DFT results

Task: estimate the r²SCAN+rVV10//rev-vdW-DF2 result for the reaction Ni(dmap)2* → Ni(dmap)* + dmap* on Ni(111) (dmap: 1-dimethylamino-2-propoxide) (remark: this method puts whole depositions too far uphill).
Answer: reaction energy E_rxn, non-interacting separate adsorbates -0.58 eV

Task: estimate the r²SCAN result for the 12 non-hydroxyl O atoms (those within 4 Å of the defect) at interstitial H (charge +1; as a hydroxyl; nearest metals In at 2.3 Å, Zn at 2.5 Å, In at 2.6 Å, Zn at 3.0 Å and In at 3.1 Å) in amorphous In-Ga-Zn oxide (In:Ga:Zn = 2:1:3) (remark: not checked against measurements; a learned potential made the glass; without the cell's charged background, about 0.2 eV higher per unit of positive charge).
Answer: mean initial-state O 1s core-level shift (CLS) in binding energy vs. the same atoms without the defect 0.11 eV

Q: What does PBE0-D3(BJ) give for gaseous SeMe(iPr)?
A: The dipole moment is 1.58 D, the energy of the highest-lying occupied molecular orbital is -5.96 eV, the calculated ε_LUMO − ε_HOMO is 5.75 eV, the E_ZPE is 344.6 kJ/mol, the S⦵(298 K) is 365 J/(mol K) and the calculated harmonic wavenumber of the strongest IR absorption band is 3038 cm-1.

Q: What does scalar-relativistic r²SCAN give for a pair of neutral Li and Na atoms in vacuum (lowest-lying state found, rV(r)/(Z_1Z_2) in atomic units) (remark: not checked against measurements)?
A: The ratio of the interatomic potential to the unscreened nuclear Coulomb repulsion at 2 Å is 0.00133, the ratio of the interatomic potential to the unscreened nuclear Coulomb repulsion at 2.2 Å is -0.000576 and the ratio of the interatomic potential to the unscreened nuclear Coulomb repulsion at 2.4 Å is -0.00210.

Q: What does r²SCAN+rVV10 give for the reaction [C2H5S]* + Ru(tmm)(CO)3 → [C2H5S]Ru(tmm)(CO)2* + CO (Ru(tmm)(CO)3 = tricarbonyl(trimethylenemethane)ruthenium) at a full inhibitor layer of ethanethiol (bound by EtSH → C2H5S* + ½ H2; 6.1 per nm²), less one molecule per cell, on clean copper (111) surface (simulation cell cross-section 1.48 nm²) (remark: not checked against measurements; from a constrained structure, not a true saddle)?
A: The transition-state level, with the zero of energy at the separated reactants is 1.52 eV and the activation barrier from the adsorbed state is 2.05 eV.

Q: What does r²SCAN-D4//ωB97X-D3(BJ) give for the reactant complex of the gas-phase oxidative addition Ir(acac)(CO) + NH3 → IrH(acac)(NH2)(CO) (singlet; acac: acetylacetonate) (remark: not checked against measurements)?
A: The 298 K enthalpy referenced to the isolated reactants is -198.6 kJ/mol.

Task: estimate the B2GP-PLYP-D3(BJ)//ωB97X-D3(BJ) result for electron-impact ion-pair formation from gas-phase ZrClBr3 giving ZrClBr2⁺ and Br⁻ (remark: not checked against measurements).
Answer: thermochemical threshold at 0 K 8.75 eV

Task: estimate the LAK on r²SCAN geometries result for a Zn atom (with a share of the trapped electrons; neighbours O at 1.84 and 1.98 Å; nearest metal Ga at 2.45 Å; 1.33 Å from the defect) at an O vacancy (charge 0; the missing O was bonded to 1 In, 1 Ga and 1 Zn; nearest metals Zn at 1.3 Å, Ga at 2.0 Å, In at 2.4 Å, Ga at 3.2 Å and Ga at 3.5 Å) in non-crystalline InGaZnO4 formed by cooling at 270 kelvin per picosecond (remark: such values missed their lab check; a learned potential made the glass).
Answer: C_Q (e²qQ/h) of ⁶⁷Zn 47.5 MHz and ηQ 0.61

Task: estimate the r²SCAN+rVV10 result for a free-standing Hf0.5Zr0.5O2 slab (parent phase: polar orthorhombic Pca21, orientation: (001), cation layers: 8) (c-axis polarization, alternating hafnium and zirconium planes, uptake of 1 OH⁻ per 26 Å² on the positive face and as many H⁺ on the negative face) (remark: not checked against measurements).
Answer: interplanar spacing of cation planes 7 and 8, indexed from the surface the polarization points toward 2.499 Å

Q: What does ωB97M-V//ωB97X-D3(BJ) give for the gas-phase dissociation Mo(CO)3(PMe3)⁺ → Mo(CO)3 + PMe3⁺ (remark: not checked against measurements)?
A: The D(0 K) is 2.71 eV.

Q: What does r²SCAN+rVV10 give for one Sb atom on free-standing pristine monolayer 1T-TiS2 (where it lands)?
A: The QTAIM charge of Sb is 1.27 e, the closest Sb–S distance is 2.44 Å and the closest Sb–Ti distance is 3.10 Å.

Q: What does RPBE-D3//r²SCAN+rVV10 give for Fe(CO)5 on the hydroxylated (0001) face of alpha-phase Al2O3 bearing 15.3 bridging OH nm⁻² (adsorbed as the whole molecule, 0.73 per square nanometre) (remark: not checked against measurements)?
A: The Ead (negative values indicate attraction to the surface) is -0.65 eV.

Q: What does LAK on r²SCAN geometries give for an O atom (bonded to 1 In and 3 Zn; 2.68 Å from the defect) at interstitial H (charge -1; as H on metal; nearest metals Ga at 1.6 Å, Zn at 2.1 Å, Zn at 3.0 Å, In at 3.2 Å and Zn at 3.3 Å) in amorphous multicomponent oxide with In, Ga and Zn cations in a mole ratio of 1:1:2 (remark: such values missed their lab check; a learned potential made the glass; usually not the lowest form at this charge; includes a lasting rearrangement of the glass)?
A: The ¹⁷O C_Q is 3.57 MHz.

Task: estimate the r²SCAN+rVV10 result for a 3-atom Ta cluster on the bare TaC(100) surface (remark: this method missed its lab check; reactions weren't searched for, so a lower one may exist).
Answer: energy of the surface-bond-breaking configuration relative to the lowest-energy intact configuration -0.20 eV

Q: What does ωB97X-D3(BJ) give for gaseous TaCl4(NC4H8)⁺ (doublet, cation of: tetrachloro(pyrrolidino)tantalum)?
A: The widest Cl–Ta–N angle is 175 deg.

Q: What does ωB97M-V//r²SCAN+rVV10 give for the reaction O-H* + AlCl3 → O-AlCl2* + HCl (first ligand exchange) on silanol-terminated SiO2(101) in the α-cristobalite structure, αOH = 4.9 OH/nm² (single silanols only) (periodic surface cell, 1.63 nm²) (remark: not checked against measurements)?
A: The ΔE_ads before reaction (negative if bound) is -1.68 eV, the reaction energy ΔE, separated reactants → separated products is -1.33 eV, the reaction energy excluding product desorption (separated reactants to adsorbed products) is -1.65 eV and the E_des of the gaseous product is 0.32 eV.

Q: What does PBEsol ΔSCF on r²SCAN+rVV10 geometries give for a surface Zr atom (bonded to 4 O and 2 F; 1.1 Å below the surface's top heavy atom; one of 4 alike) of ZrO2(001) (monoclinic, fluorinated, bridging F: 7.5 nm⁻²) (remark: its lab check passed, but had no case like this; less sure for a transition metal in a compound)?
A: The XPS chemical shift of Zr 3d5/2 from the substrate component is 0.20 eV.

Task: estimate the RPBE on r²SCAN geometries result for Li migration by the vacancy mechanism in Al3Sc (Pm-3m) (on Al's site, paired with a vacancy of Al) (remark: not checked against measurements; activation energies built on it missed their lab check).
Answer: 3D migration barrier 0.95 eV and E_saddle,max (solute hops) − E_min (solute–vacancy pair) 0.64 eV

Task: estimate the ωB97M-V//ωB97X-D3(BJ) result for dissociative electron capture by gaseous TaH2Cl2 to give TaH2Cl⁻ and atomic chlorine (remark: not checked against measurements; a ground state's spin is unsure).
Answer: thermochemical threshold at 0 K 4.00 eV

Q: What does scalar-relativistic r²SCAN give for a pair of neutral Zr and Pt atoms in vacuum (best candidate found for the electronic ground state)?
A: The energy of the next electron configuration found above the lowest at 1.4 Å separation is 0.02 eV, the energy of the next electron configuration found above the lowest at 1.5 Å separation is 0.20 eV, the energy of the next electron configuration found above the lowest at 1.6 Å separation is 0.20 eV, the energy of the next electron configuration found above the lowest at 1.8 Å separation is 0.19 eV and the energy of the next electron configuration found above the lowest at 2 Å separation is 0.19 eV.

Q: What does r²SCAN-D4/SMD//B3LYP-D4 give for the aqueous cleavage of the B-O bond of [B(OH)3-OSiH3]⁻ (a cluster model of borosilicate glass) by water (helped by H3PO4) (dissociative mechanism, 3 additional explicit waters, etchant concentration 1 mol/L) (remark: this method missed its lab check)?
A: The Gibbs free energy barrier at 25 °C (largest rise from the reactants or any preceding minimum) is 44.7 kJ/mol and the per-bond log10 TST rate (rate in s⁻¹) for 1 M etchant at T = 25 °C is 5.0.

Task: estimate the RPBE//rev-vdW-DF2 result for Al(C2H5)3Cl(ads) → Al(C2H5)2Cl(ads) + C2H5(ads) on mixed-terminated (Al/Ir) IrAl(110) (remark: a bond is so stretched that an adsorbate may be little more than its pieces; the barrier may be far too high, as the path may not begin at the reactant's lowest pose; the path may not begin at the reactant's pose; no saddle was found on the path).
Answer: Ea along the proposed path (from the adsorbed reactant) 0.22 eV

Q: What does HSE06 on r²SCAN geometries give for an O atom (bonded to 2 In and 1 Ga at 1.83 to 2.19 Å) in amorphous multicomponent oxide with In, Ga and Zn cations in a mole ratio of 3:2:1 (quenched sample no. 1, free of defects) (remark: such values missed their lab check; a learned potential made the glass)?
A: The ¹⁷O C_Q is 3.67 MHz.

Task: estimate the rev-vdW-DF2 result for CHCHC adsorbed on the Rh (111) facet (remark: this method missed its lab check).
Answer: formation energy with CH4(g) and H2(g) as reference states 3.11 eV

Q: What does r²SCAN give for an O atom (bonded to 1 In, 2 Ga and 1 Zn; to 1 In and 2 Ga without the defect; 3.47 Å from the defect) at interstitial H (charge +1; as a hydroxyl; nearest metals Ga at 2.4 Å, In at 2.5 Å, Ga at 2.5 Å, Zn at 2.6 Å and Ga at 2.9 Å) in amorphous multicomponent oxide with In, Ga and Zn cations in a mole ratio of 2:2:1 (remark: not checked against measurements; a learned potential made the glass; without the cell's charged background, about 0.2 eV higher per unit of positive charge; with the core hole its sign may differ)?
A: The O 1s binding energy shift in the initial-state approximation, relative to the O mean in the pristine film is 0.50 eV and the initial-state O 1s core-level binding energy shift relative to the same atom in the defect-free structure is 0.62 eV.

Task: estimate the rev-vdW-DF2//r²SCAN+rVV10 result for the reaction B(CH3)3(g) → B(CH3)2* + CH3* (dissociative adsorption) at two neighbouring atoms of a step's edge (bare Si and bare Si) on otherwise hydrogen-terminated 4H-SiC(000-1) surface with steps one bilayer high (periodic surface cell, 2.62 nm²) (remark: not checked against measurements; a structure isn't fully relaxed; its electronic state is in doubt).
Answer: ΔE_ads before reaction (negative if bound) -1.21 eV and energy of the product relative to the separated reactants -2.41 eV

Q: What does HSE give for an O vacancy in amorphous In-Ga-Zn oxide (In:Ga:Zn = 2:1:1) (171-atom sample no. 6) (remark: a learned potential made the glass; not checked against measurements)?
A: The migration energy for long-range transport measured from the global-minimum site, charge state +2 is 1.14 eV.

Q: What does rev-vdW-DF2 give for the band of the Si-N stretch of NH2 bonded to Si (mixed with the bend of CH bonded to two C and Hf; motion of the slab's own bonds; one mode per cell) at the reacting site after the step N-H* + Hf(MeCp)2Me(OMe) → N-Hf(MeCp)2(OMe)* + CH4 on NH2/NH-terminated β-Si3N4(0001) (6.0 NH2 nm⁻², 6.0 NH nm⁻²) (supercell cross-section 1.5 nm²) (remark: not checked against measurements; the product may have lower forms)?
A: The per-cell infrared absorption intensity for light polarized normal to the surface is 0.0 km/mol.

Task: estimate the r²SCAN + Landauer transport result for the fcc Al(111) / CsCl-type NiAl(110) junction (listed from the bottom up, matched at 10:6 surface cells, strained by up to 0.7%, each crystal's close-packed rows turned from the last one's by 19°) (remark: this method missed its lab check on sharp joins of pure metals; an idealized interface).
Answer: area-normalized resistance 0.606 fΩ m², mean reflection coefficient for electrons arriving from the bottom Al layer 50.4 %, mean interface reflection probability for electrons from the upper NiAl 33.4 % and Landauer conductance per unit area 0.6915 ×10¹⁵ S/m²

Task: estimate the r²SCAN + transition-state theory with r²SCAN vibrations result for the Ni-site vacancy at the Al/Ni-terminated surface of the CsCl-type NiAl(211) slab (unreconstructed) (remark: this method missed its lab check on pure metals' adatoms; a lower path may exist).
Answer: log10 of the defect diffusion coefficient in cm²/s at 300 °C perpendicular to [01-1] -21.4, log₁₀ δD (surface mass transport, cm³/s, 100 °C, across [01-1], stoichiometric) -43.8, log₁₀ δD (surface mass transport, cm³/s, 300 °C, across [01-1], stoichiometric) -31.2 and log₁₀ δD (surface mass transport, cm³/s, 400 °C, across [01-1], stoichiometric) -27.7

Q: What does LDA on r²SCAN+rVV10 geometries give for an isolated ZnO(10-10) slab of 6 cation planes built from the P6_3mc wurtzite phase (2×1 in-plane cell, uptake of 2 HCl per face per 34 Å²) (remark: not checked against measurements; sensitive to the arrangement of H)?
A: The abs. face-to-face vacuum-level offset is 0.00 eV.

Task: estimate the PBEsol on r²SCAN+rVV10 geometries result for perovskite SrTiO3:Ge (1 Ge_Ti per 4 f.u.) (sp. gr. P4/m, zero applied stress, pseudo-cubic basis with c ≥ b ≥ a) (remark: not checked against measurements).
Answer: mean Born effective charge Z*aa of Ti 6.88 e, average Born effective charge of Ti along the b axis 6.88 e, average dynamical effective charge of titanium in the c direction 6.84 e, mean Born effective charge Z*aa of O -3.02 e, average Born effective charge of O along the b axis -3.02 e and average dynamical effective charge of oxygen in the c direction -3.01 e